With GGA-PBEsol, we obtain for YLuH2O2S2 (Pm) a conduction-band effective mass of 1.47 m0.